{"formula": "ZrCo2As2", "sg": "I4/mmm", "xc": "DFT-r2SCAN", "density [g cm⁻³]": 8.204, "mean nearest-neighbor separation [angstrom]": 2.417, "lattice parameter along the a axis [angstrom]": 3.838, "cell length c [angstrom]": 9.866, "mean distance between the arsenic site and the 5 closest atoms [angstrom]": 2.318}
{"formula": "Ca3PbF8", "sg": "Pm-3m, no. 221", "case": "(001) in-plane biaxial strain of +0.8%", "xc": "DFT-r2SCAN", "density [g cm⁻³]": 4.561, "mean nearest-neighbor separation [angstrom]": 2.400, "shortest bond length from F to its first coordination sphere [angstrom]": 2.390, "largest F–ligand distance in the first coordination shell [angstrom]": 2.908, "strain component in the direction normal to (001) [%]": -0.544}
{"formula": "rock-salt MgO", "case": "under uniaxial strain of +2% in the [001] direction", "xc": "DFT-r2SCAN", "density [g cm⁻³]": 3.587, "mean nearest-neighbor separation [angstrom]": 2.088, "shortest bond length from O to its first coordination sphere [angstrom]": 2.088, "largest O–ligand distance in the first coordination shell [angstrom]": 2.139, "average transverse strain [%]": -0.434, "experiment": "unstrained MgO (Fm-3m): density = 3.58 g/cm³ (Irtran 5)"}
{"formula": "GdAuSTe", "sg": "R-3m, no. 166", "xc": "rVV10", "density [g cm⁻³]": 7.638, "mean nearest-neighbor separation [angstrom]": 2.754, "lattice parameter along the a axis [angstrom]": 4.590, "cell length c [angstrom]": 36.74, "mean distance between the gadolinium site and the 4 closest atoms [angstrom]": 2.813}